NiSi [Pnma], free-standing (001) slab, 1.67 nm thick,, 24 atomic planes, Si termination top and bottom, bulk-truncated d$_{12}$(Si–Ni) = 0.59 Å, 300 K, I ∥ [010]
functional: r2SCAN
remark: not checked against measurements; a slightly lower magnetic state may exist
Sharvin conductance per unit width: 11.3 G₀/nm
ballistic Landauer conductance per cross-sectional area G/A: 0.524 ×10¹⁵ S/m²
Sharvin conductance per unit area relative to the bulk value: 0.925
σ/σ$_{bulk}$ in the constant relaxation time approximation with τ = τ$_{bulk}$: 0.773

TaAs [I41md], free-standing 1.21 nm thick (100) film, 7 atomic layers, 300 K, current along [010]
functional: PBEsol + non-self-consistent spin-orbit coupling on rescaled r²SCAN geometries
remark: not checked against measurements; functionals differ widely on its moments
ballistic conductance per width G/W at -0.2 eV relative to the Fermi level: 3.04 G₀/nm
ballistic conductance per width G/W at -0.1 eV relative to the Fermi level: 3.02 G₀/nm
ballistic conductance per width G/W at +0.1 eV relative to the Fermi level: 2.12 G₀/nm
ballistic conductance per width G/W at +0.2 eV relative to the Fermi level: 2.03 G₀/nm

TiN [Fm-3m], free-standing 0.64 nm thick (100) film, 3 atomic layers, with 5.6 H atoms/nm² adsorbed in an ordered layer on the top face, 300 K, current along [001]
functional: RPBE on rescaled r²SCAN geometries
remark: not checked against measurements
Sharvin conductance per unit width: 7.02 G₀/nm
ballistic Landauer conductance per cross-sectional area G/A: 0.848 ×10¹⁵ S/m²
Sharvin conductance per unit area relative to the bulk value: 0.772
σ/σ$_{bulk}$ in the constant relaxation time approximation with τ = τ$_{bulk}$: 0.673
ballistic conductance normalized to the clean-film value in the same crystallographic direction: 0.804

Ir [Fm$\bar{3}$m], free-standing (100) slab, 4.04 nm thick,, thickness 21 ML, temperature 300 K, current direction [001]
functional: r2SCAN
remark: not checked against measurements; a lower magnetic state may have been missed
ballistic conductance per width G/W at -0.2 eV relative to the Fermi level: 87.6 G₀/nm
ballistic conductance per width G/W at -0.1 eV relative to the Fermi level: 88.5 G₀/nm
ballistic conductance per width G/W at +0.1 eV relative to the Fermi level: 92.9 G₀/nm
ballistic conductance per width G/W at +0.2 eV relative to the Fermi level: 94.5 G₀/nm

NiAl [Pm$\bar{3}$m], free-standing (110) slab, 3.04 nm thick,, 15 layers of atoms, upper face decorated with ordered oxygen adatoms (8.6 nm⁻²), J ∥ [1$\bar{1}$0], T = 300 K
functional: r2SCAN
remark: not checked against measurements
Sharvin conductance per unit width: 23.9 G₀/nm
ballistic Landauer conductance per cross-sectional area G/A: 0.610 ×10¹⁵ S/m²
Sharvin conductance per unit area relative to the bulk value: 0.594
σ/σ$_{bulk}$ in the constant relaxation time approximation with τ = τ$_{bulk}$: 0.452
ballistic conductance normalized to the clean-film value in the same crystallographic direction: 0.682

WSi$_{2}$ [I4/mmm], free-standing (110) slab, 0.45 nm thick,, thickness 2 ML, temperature 300 K, current direction [1$\bar{1}$0]
functional: PBEsol on rescaled r²SCAN geometries
remark: not checked against measurements
Sharvin conductance per unit width: 4.58 G₀/nm
ballistic Landauer conductance per cross-sectional area G/A: 0.782 ×10¹⁵ S/m²
Sharvin conductance per unit area relative to the bulk value: 5.68
σ/σ$_{bulk}$ in the constant relaxation time approximation with τ = τ$_{bulk}$: 2.58

Rh [Fm$\bar{3}$m], free-standing (100) slab, 0.76 nm thick,, 4 layers of atoms, upper face decorated with ordered nitrogen adatoms (6.9 nm⁻²), J ∥ [011], T = 300 K
functional: r2SCAN
remark: not checked against measurements
ballistic conductance per width G/W at -0.2 eV relative to the Fermi level: 13.4 G₀/nm
ballistic conductance per width G/W at -0.1 eV relative to the Fermi level: 14.3 G₀/nm
ballistic conductance per width G/W at +0.1 eV relative to the Fermi level: 11.5 G₀/nm
ballistic conductance per width G/W at +0.2 eV relative to the Fermi level: 12.2 G₀/nm

TiSi$_{2}$ [Fddd], free-standing (001) slab, 2.34 nm thick,, 11-atomic-layer slab, current in the [100] direction at 300 K, axes chosen so that a < b < c
functional: r2SCAN
remark: not checked against measurements
Sharvin conductance per unit width: 15.3 G₀/nm
ballistic Landauer conductance per cross-sectional area G/A: 0.507 ×10¹⁵ S/m²
Sharvin conductance per unit area relative to the bulk value: 0.758
σ/σ$_{bulk}$ in the constant relaxation time approximation with τ = τ$_{bulk}$: 0.562

CoSi$_{2}$ [Fm$\bar{3}$m], free-standing (100) slab, 1.24 nm thick,, 9 atomic layers, Si-terminated on both sides, T = 300 K, transport along [001]
functional: PBEsol on rescaled r²SCAN geometries
remark: not checked against measurements
Sharvin conductance per unit width: 14.9 G₀/nm
ballistic Landauer conductance per cross-sectional area G/A: 0.929 ×10¹⁵ S/m²
Sharvin conductance per unit area relative to the bulk value: 1.15
σ/σ$_{bulk}$ in the constant relaxation time approximation with τ = τ$_{bulk}$: 0.940

Os [P6$_{3}$/mmc], free-standing (0001) slab, 1.51 nm thick,, thickness 7 ML, temperature 300 K, current direction [11$\bar{2}$0]
functional: PBEsol + non-self-consistent spin-orbit coupling on rescaled r²SCAN geometries
remark: not checked against measurements
Sharvin conductance per unit width: 25.0 G₀/nm
ballistic Landauer conductance per cross-sectional area G/A: 1.29 ×10¹⁵ S/m²
Sharvin conductance per unit area relative to the bulk value: 1.14
σ/σ$_{bulk}$ in the constant relaxation time approximation with τ = τ$_{bulk}$: 1.01

Nb [Im$\bar{3}$m], free-standing (100) slab, 1.16 nm thick,, thickness 7 ML, temperature 300 K, current direction [011]
functional: PBEsol on rescaled r²SCAN geometries
remark: not checked against measurements
Sharvin conductance per unit width: 16.8 G₀/nm
ballistic Landauer conductance per cross-sectional area G/A: 1.13 ×10¹⁵ S/m²
Sharvin conductance per unit area relative to the bulk value: 0.591
σ/σ$_{bulk}$ in the constant relaxation time approximation with τ = τ$_{bulk}$: 0.462

MoSi$_{2}$ [I4/mmm], free-standing (001) slab, 1.17 nm thick,, 9 atomic planes, Si termination top and bottom, bulk-truncated d$_{12}$(Si–Mo) = 1.29 Å, 300 K, I ∥ [010]
functional: r2SCAN
remark: not checked against measurements
ballistic conductance per width G/W at -0.2 eV relative to the Fermi level: 6.17 G₀/nm
ballistic conductance per width G/W at -0.1 eV relative to the Fermi level: 3.45 G₀/nm
ballistic conductance per width G/W at +0.1 eV relative to the Fermi level: 4.29 G₀/nm
ballistic conductance per width G/W at +0.2 eV relative to the Fermi level: 4.77 G₀/nm

TiSi [Pnma], free-standing (010) slab, 0.91 nm thick,, thickness 5 ML, temperature 300 K, current direction [001]
functional: RPBE on rescaled r²SCAN geometries
remark: not checked against measurements; very sensitive to the Fermi level
ballistic conductance per width G/W at -0.2 eV relative to the Fermi level: 3.38 G₀/nm
ballistic conductance per width G/W at -0.1 eV relative to the Fermi level: 2.95 G₀/nm
ballistic conductance per width G/W at +0.1 eV relative to the Fermi level: 4.41 G₀/nm
ballistic conductance per width G/W at +0.2 eV relative to the Fermi level: 5.73 G₀/nm

Pd$_{2}$Si [P$\bar{6}$2m], free-standing (11$\bar{2}$0) slab, 0.65 nm thick,, 10-atomic-layer slab with inequivalent surfaces, Pd termination on top, cleaved 0.44 Å above the next Pd layer, current in the [1$\bar{1}$00] direction at 300 K
functional: RPBE on rescaled r²SCAN geometries
remark: not checked against measurements
ballistic conductance per width G/W at -0.2 eV relative to the Fermi level: 3.82 G₀/nm
ballistic conductance per width G/W at -0.1 eV relative to the Fermi level: 3.89 G₀/nm
ballistic conductance per width G/W at +0.1 eV relative to the Fermi level: 2.94 G₀/nm
ballistic conductance per width G/W at +0.2 eV relative to the Fermi level: 2.39 G₀/nm

Au [Fm$\bar{3}$m], free-standing (100) slab, 0.41 nm thick,, thickness 2 ML, temperature 300 K, current direction [011]
functional: PBEsol + non-self-consistent spin-orbit coupling on rescaled r²SCAN geometries
remark: not checked against measurements
ballistic conductance per width G/W at -0.2 eV relative to the Fermi level: 5.14 G₀/nm
ballistic conductance per width G/W at -0.1 eV relative to the Fermi level: 5.26 G₀/nm
ballistic conductance per width G/W at +0.1 eV relative to the Fermi level: 5.48 G₀/nm
ballistic conductance per width G/W at +0.2 eV relative to the Fermi level: 5.59 G₀/nm

Pt [Fm$\bar{3}$m], free-standing (111) slab, 0.68 nm thick,, thickness 3 ML, temperature 300 K, current direction [1$\bar{2}$1]
functional: PBEsol
remark: not checked against measurements
ballistic conductance per width G/W at -0.2 eV relative to the Fermi level: 17.9 G₀/nm
ballistic conductance per width G/W at -0.1 eV relative to the Fermi level: 18.1 G₀/nm
ballistic conductance per width G/W at +0.1 eV relative to the Fermi level: 14.3 G₀/nm
ballistic conductance per width G/W at +0.2 eV relative to the Fermi level: 14.1 G₀/nm

Al3Sc [Pm-3m], free-standing 1.18 nm thick (111) film, 5 atomic layers, with 3.5 N atoms/nm² adsorbed in an ordered layer on the top face, 300 K, current along [1-21]
functional: PBEsol on rescaled r²SCAN geometries
remark: not checked against measurements
ballistic conductance per width G/W at -0.2 eV relative to the Fermi level: 5.51 G₀/nm
ballistic conductance per width G/W at -0.1 eV relative to the Fermi level: 5.46 G₀/nm
ballistic conductance per width G/W at +0.1 eV relative to the Fermi level: 4.31 G₀/nm
ballistic conductance per width G/W at +0.2 eV relative to the Fermi level: 4.73 G₀/nm

IrAl [Pm$\bar{3}$m], free-standing (100) slab, 1.95 nm thick,, 13 atomic layers, Al-terminated on both sides, T = 300 K, transport along [010]
functional: PBEsol on rescaled r²SCAN geometries
remark: not checked against measurements; the relaxation wasn't fully converged
Sharvin conductance per unit width: 11.2 G₀/nm
ballistic Landauer conductance per cross-sectional area G/A: 0.445 ×10¹⁵ S/m²
Sharvin conductance per unit area relative to the bulk value: 1.30
σ/σ$_{bulk}$ in the constant relaxation time approximation with τ = τ$_{bulk}$: 0.999
majority-spin ballistic conductance fraction G$_{maj}$/(G$_{maj}$ + G$_{min}$): 57 %

Ru [P63/mmc], free-standing 0.64 nm thick (0001) film, 3 atomic layers, with 7.9 H atoms/nm² adsorbed in an ordered layer on the top face, 300 K, current along [11-20]
functional: r2SCAN
remark: not checked against measurements
Sharvin conductance per unit width: 11.6 G₀/nm
ballistic Landauer conductance per cross-sectional area G/A: 1.41 ×10¹⁵ S/m²
Sharvin conductance per unit area relative to the bulk value: 0.965
σ/σ$_{bulk}$ in the constant relaxation time approximation with τ = τ$_{bulk}$: 0.745
ballistic conductance normalized to the clean-film value in the same crystallographic direction: 0.861

Al [Fm$\bar{3}$m], free-standing (111) slab, 1.15 nm thick,, 5 layers of atoms, upper face decorated with ordered fluorine adatoms (7.3 nm⁻²), J ∥ [1$\bar{2}$1], T = 300 K
functional: PBEsol on rescaled r²SCAN geometries
remark: not checked against measurements
ballistic conductance per width G/W at -0.2 eV relative to the Fermi level: 15.4 G₀/nm
ballistic conductance per width G/W at -0.1 eV relative to the Fermi level: 16.3 G₀/nm
ballistic conductance per width G/W at +0.1 eV relative to the Fermi level: 17.4 G₀/nm
ballistic conductance per width G/W at +0.2 eV relative to the Fermi level: 17.7 G₀/nm

NbAs [I4$_{1}$md], free-standing (001) slab, 1.77 nm thick,, 12 atomic layers thick, inequivalent surfaces, Nb-terminated top covered by an ordered oxygen overlayer at 8.3 atoms nm⁻², T = 300 K, current ∥ the more conductive in-plane ⟨100⟩ axis
functional: RPBE on rescaled r²SCAN geometries
remark: not checked against measurements
ballistic conductance per width G/W at -0.2 eV relative to the Fermi level: 6.98 G₀/nm
ballistic conductance per width G/W at -0.1 eV relative to the Fermi level: 6.43 G₀/nm
ballistic conductance per width G/W at +0.1 eV relative to the Fermi level: 4.95 G₀/nm
ballistic conductance per width G/W at +0.2 eV relative to the Fermi level: 5.24 G₀/nm

Ta [Im-3m], free-standing 1.82 nm thick (100) film, 11 atomic layers, 300 K, current along [011]
functional: PBEsol + non-self-consistent spin-orbit coupling on rescaled r²SCAN geometries
remark: not checked against measurements
Sharvin conductance per unit width: 26.9 G₀/nm
ballistic Landauer conductance per cross-sectional area G/A: 1.16 ×10¹⁵ S/m²
Sharvin conductance per unit area relative to the bulk value: 0.641
σ/σ$_{bulk}$ in the constant relaxation time approximation with τ = τ$_{bulk}$: 0.514

RuAl [Pm-3m], free-standing 2.95 nm thick (110) film, 14 atomic layers, with 7.9 O atoms/nm² adsorbed in an ordered layer on the top face, 300 K, current along [001]
functional: r2SCAN
remark: not checked against measurements; magnetic here, unlike the bulk, perhaps spuriously; functionals differ widely on its moments
ballistic conductance per width G/W at -0.2 eV relative to the Fermi level: 46.5 G₀/nm
ballistic conductance per width G/W at -0.1 eV relative to the Fermi level: 45.5 G₀/nm
ballistic conductance per width G/W at +0.1 eV relative to the Fermi level: 40.4 G₀/nm
ballistic conductance per width G/W at +0.2 eV relative to the Fermi level: 36.3 G₀/nm

Cu [Fm$\bar{3}$m], free-standing (100) slab, 5.01 nm thick,, thickness 28 ML, temperature 300 K, current direction [011]
functional: PBEsol on rescaled r²SCAN geometries
remark: not checked against measurements
Sharvin conductance per unit width: 75.7 G₀/nm
ballistic Landauer conductance per cross-sectional area G/A: 1.18 ×10¹⁵ S/m²
Sharvin conductance per unit area relative to the bulk value: 0.994
σ/σ$_{bulk}$ in the constant relaxation time approximation with τ = τ$_{bulk}$: 0.964

Mo [Im$\bar{3}$m], free-standing (100) slab, 3.94 nm thick,, thickness 25 ML, temperature 300 K, current direction [001]
functional: PBEsol on rescaled r²SCAN geometries
remark: not checked against measurements
Sharvin conductance per unit width: 42.7 G₀/nm
ballistic Landauer conductance per cross-sectional area G/A: 0.847 ×10¹⁵ S/m²
Sharvin conductance per unit area relative to the bulk value: 0.645
σ/σ$_{bulk}$ in the constant relaxation time approximation with τ = τ$_{bulk}$: 0.452

RhSi [P2$_{1}$3], free-standing (111) slab, 0.81 nm thick,, thickness: 12 atomic layers, surfaces: nonequivalent, top termination: Rh, cut 0.81 Å above the next Si layer, temperature: 300 K, current direction: [10$\bar{1}$]
functional: RPBE on rescaled r²SCAN geometries
remark: not checked against measurements; very sensitive to the Fermi level
Sharvin conductance per unit width: 2.63 G₀/nm
ballistic Landauer conductance per cross-sectional area G/A: 0.248 ×10¹⁵ S/m²
Sharvin conductance per unit area relative to the bulk value: 2.39
σ/σ$_{bulk}$ in the constant relaxation time approximation with τ = τ$_{bulk}$: 1.18

CoSi [P2$_{1}$3], free-standing (100) slab, 1.1 nm thick,, slab of 20 atomic layers ending in Co/Si on each side, both truncated 0.87 Å above the next Co/Si plane, 300 K, current flow along the in-plane <100> axis of lower conductance
functional: PBEsol + non-self-consistent spin-orbit coupling on rescaled r²SCAN geometries
remark: not checked against measurements; functionals differ widely on its moments
ballistic conductance per width G/W at -0.2 eV relative to the Fermi level: 4.22 G₀/nm
ballistic conductance per width G/W at -0.1 eV relative to the Fermi level: 2.91 G₀/nm
ballistic conductance per width G/W at +0.1 eV relative to the Fermi level: 4.75 G₀/nm
ballistic conductance per width G/W at +0.2 eV relative to the Fermi level: 3.49 G₀/nm

WC [P-6m2], free-standing 1.17 nm thick (11-20) film, 8 atomic layers, 300 K, current along [1-100]
functional: PBEsol + non-self-consistent spin-orbit coupling on rescaled r²SCAN geometries
remark: not checked against measurements; functionals differ widely on its moments
Sharvin conductance per unit width: 4.36 G₀/nm
ballistic Landauer conductance per cross-sectional area G/A: 0.291 ×10¹⁵ S/m²
Sharvin conductance per unit area relative to the bulk value: 0.977
σ/σ$_{bulk}$ in the constant relaxation time approximation with τ = τ$_{bulk}$: 0.628

RhAl [Pm$\bar{3}$m], free-standing (111) slab, 3.01 nm thick,, 35 atomic layers, Al-terminated on both sides, T = 300 K, transport along [1$\bar{2}$1]
functional: PBEsol on rescaled r²SCAN geometries
remark: not checked against measurements
Sharvin conductance per unit width: 14.7 G₀/nm
ballistic Landauer conductance per cross-sectional area G/A: 0.378 ×10¹⁵ S/m²
Sharvin conductance per unit area relative to the bulk value: 0.865
σ/σ$_{bulk}$ in the constant relaxation time approximation with τ = τ$_{bulk}$: 0.673

W [Im$\bar{3}$m], free-standing (111) slab, 1.83 nm thick,, thickness 20 ML, temperature 300 K, current direction [10$\bar{1}$]
functional: r2SCAN
remark: not checked against measurements
Sharvin conductance per unit width: 9.04 G₀/nm
ballistic Landauer conductance per cross-sectional area G/A: 0.382 ×10¹⁵ S/m²
Sharvin conductance per unit area relative to the bulk value: 0.483
σ/σ$_{bulk}$ in the constant relaxation time approximation with τ = τ$_{bulk}$: 0.233

Co [Fm$\bar{3}$m], free-standing (111) slab, 2.2 nm thick,, thickness 11 ML, temperature 300 K, current direction [1$\bar{2}$1]
functional: RPBE on rescaled PBEsol geometries
remark: not checked against measurements
ballistic conductance per width G/W at -0.2 eV relative to the Fermi level: 32.7 G₀/nm
ballistic conductance per width G/W at -0.1 eV relative to the Fermi level: 33.2 G₀/nm
ballistic conductance per width G/W at +0.1 eV relative to the Fermi level: 36.2 G₀/nm
ballistic conductance per width G/W at +0.2 eV relative to the Fermi level: 37.9 G₀/nm

NiSi$_{2}$ [Fm$\bar{3}$m], free-standing (111) slab, 4.97 nm thick,, 48 atomic planes, Si termination top and bottom, bulk-truncated d$_{12}$(Si–Ni) = 0.78 Å, 300 K, I ∥ [10$\bar{1}$]
functional: RPBE on rescaled r²SCAN geometries
remark: not checked against measurements
Sharvin conductance per unit width: 32.7 G₀/nm
ballistic Landauer conductance per cross-sectional area G/A: 0.501 ×10¹⁵ S/m²
Sharvin conductance per unit area relative to the bulk value: 0.841
σ/σ$_{bulk}$ in the constant relaxation time approximation with τ = τ$_{bulk}$: 0.661